First-principles data

N3 Sc2 Y1 (space group P4/mmm, tetragonal), +0.75% biaxial strain in the (100) plane by PET-MAD-S 1.6 (machine-learned potential) => strain energy 1.701 meV per atom, mean in-plane stress σ_∥ (positive = tensile) 2.886 GPa
ScAlN2 (space group P4/mmm), +1.6% biaxial strain in the (110) plane by MACE-MPA-0 (machine-learned potential) => strain energy 6.320 meV per atom, mean in-plane stress σ_∥ (positive = tensile) 5.961 GPa
NiAs-type MoN (space group P6_3/mmc, hexagonal), -1% biaxial strain in the (0001) plane by PET-OMAD-S (machine-learned potential) => strain energy 3.637 meV per atom, mean in-plane stress σ_∥ (positive = tensile) -6.073 GPa
AgCu5Sn2 (space group Pm), +1% biaxial strain in the (001) plane, other dimensions held by SevenNet-0 (machine-learned potential) => strain energy 2.151 meV per atom, mean in-plane stress σ_∥ (positive = tensile) 2.189 GPa
Co1 Ni2 Si6 (space group P-3m1, trigonal), -1.2% uniaxial strain along [0001] by PBEsol (remark: doubtful) => strain energy 1.805 meV per atom
AsSbSTe2, sheet, +3.2% biaxial strain in its plane by LDA => strain energy 16.04 meV per atom, average in-plane stress (tensile positive) 2.748 N/m
rock-salt TiN, -2% biaxial strain in the (001) plane by MEAM (force field) => strain energy 17.88 meV per atom, mean in-plane stress σ_∥ (positive = tensile) -15.78 GPa
Lu1 O8 Sc1 Ta2 (space group C2, monoclinic), -3% biaxial strain in the (001) plane, other dimensions held by MACE-MPA-0 (machine-learned potential) => strain energy 25.56 meV per atom, mean in-plane stress σ_∥ (positive = tensile) -12.70 GPa
Fe2 Mn1 Ni3 (space group P4/mmm, tetragonal), +1% biaxial strain in the (001) plane, other dimensions held by MEAM (force field) => strain energy 2.783 meV per atom, mean in-plane stress σ_∥ (positive = tensile) 3.755 GPa
RuCuAl4 (space group Cmmm), -0.5% biaxial strain in the (100) plane by SevenNet-l3i5 (machine-learned potential) => strain energy 0.454 meV per atom, mean in-plane stress σ_∥ (positive = tensile) -1.052 GPa
4H-ZnS, -0.8% biaxial strain in the (0001) plane by LDA => strain energy 1.282 meV per atom, mean in-plane stress σ_∥ (positive = tensile) -1.393 GPa
PbFCl-type BaFBr, -1.2% uniaxial strain along [110] by PBEsol => strain energy 0.681 meV per atom, uniaxial stress (+ tensile, − compressive) -0.663 GPa
Hf1 O6 Ru1 Sr2 (space group C2/m, monoclinic), +2% biaxial strain in the (001) plane by MACE-MPA-0 (machine-learned potential) => strain energy 7.514 meV per atom, mean in-plane stress σ_∥ (positive = tensile) 4.523 GPa
In1 Se1, 2D form, +2% biaxial strain in its plane by LDA => strain energy 4.615 meV per atom, average in-plane stress (tensile positive) 0.676 N/m
Cr1 Mo1 O6 (space group Amm2, orthorhombic), -1.5% biaxial strain in the (001) plane by MACE-MPA-0 (machine-learned potential) (remark: doubtful: it relaxed to a cell whose proportions differ from the given one's by over 8%) => strain energy 2.177 meV per atom, mean in-plane stress σ_∥ (positive = tensile) -1.468 GPa
Al1 Ga2 N3 (space group Cm, monoclinic), +1.5% biaxial strain in the (001) plane by MACE-MPA-0 (machine-learned potential) => strain energy 4.983 meV per atom, mean in-plane stress σ_∥ (positive = tensile) 4.636 GPa
Cs4 F1 P1 (space group Pmn2_1, orthorhombic), +1.5% biaxial strain in the (001) plane by MACE-MPA-0 (machine-learned potential) (remark: doubtful: it relaxed to a cell whose proportions differ from the given one's by over 8%) => strain energy 2.205 meV per atom, mean in-plane stress σ_∥ (positive = tensile) 0.447 GPa
As1 P1 Si2, 2D form, +2% biaxial strain in its plane by SevenNet-l3i5 (machine-learned potential) => strain energy 5.918 meV per atom, average in-plane stress (tensile positive) 1.437 N/m
Al3 Ga2 In1 N6 (space group Cm, monoclinic), +3% uniaxial strain along [100], other dimensions held by MACE-MPA-0 (machine-learned potential) => strain energy 10.49 meV per atom, uniaxial stress (+ tensile, − compressive) 9.318 GPa
TiRuO3 (space group R3c), -3% biaxial strain in the (0001) plane, other dimensions held by MACE-MPA-0 (machine-learned potential) => strain energy 30.03 meV per atom, mean in-plane stress σ_∥ (positive = tensile) -16.98 GPa
Al1 Ga1 N2 (space group P3m1, trigonal), +1% biaxial strain in the (0001) plane by PET-OMAD-S (machine-learned potential) => strain energy 2.905 meV per atom, mean in-plane stress σ_∥ (positive = tensile) 4.213 GPa
As1 Ba1 Ca1 Lu1 O6 (space group P4_2/mmc, tetragonal), -1% biaxial strain in the (001) plane by PET-OMat-S (machine-learned potential) => strain energy 2.642 meV per atom, mean in-plane stress σ_∥ (positive = tensile) -3.299 GPa
Ge2SSe (space group Pmn21), +2.4% shear strain between [100] and [001] by LDA => strain energy 1.930 meV per atom, shearing stress 1.264 GPa
O3 Sr1 Ti1 (space group P6_3/mmc, hexagonal), +2% uniaxial strain along [1-100], other dimensions held by rigid-ion Morse (force field) => strain energy 3.755 meV per atom, uniaxial stress (+ tensile, − compressive) 4.691 GPa